Simulation summary

Calculations on negative charge carriers (e⁻) in Ag$_3$AsSe$_4$ (No. 121) with HSE06+SOC yield a maximum PF/τ at 300 K with a Seebeck coefficient of at least 100 μV/K in magnitude of 1.1 ×10¹⁰ W/(m K² s) and a maximum PF/τ at 600 K with a Seebeck coefficient of at least 100 μV/K in magnitude of 3.7 ×10¹⁰ W/(m K² s).

With r2SCAN+SOC, we obtain for negative charge carriers (e⁻) in ordered Mg$_{0.5}$Zn$_{0.5}$Se (No. 122) a maximum S²σ/τ at 300 K of 1.7 ×10¹⁰ W/(m K² s), a maximum S²σ/τ at 600 K of 4.7 ×10¹⁰ W/(m K² s) and a maximum S²σ/τ at 900 K of 8.4 ×10¹⁰ W/(m K² s).

Calculations on free holes in Li$_4$(OH)$_3$Br (No. 11) with r2SCAN+SOC (remark: The holes are so heavy that they may hop rather than move in bands, which the calculation assumes) yield a maximum S²σ/τ at 300 K of 5.6 ×10¹⁰ W/(m K² s), a maximum S²σ/τ at 600 K of 7.5 ×10¹⁰ W/(m K² s) and a maximum S²σ/τ at 900 K of 7.8 ×10¹⁰ W/(m K² s).

With r2SCAN+SOC, we obtain for negative charge carriers (e⁻) in Ga$_2$Se$_2$S (No. 9) a maximum PF/τ at 600 K with a Seebeck coefficient of at least 100 μV/K in magnitude of 5.2 ×10¹⁰ W/(m K² s).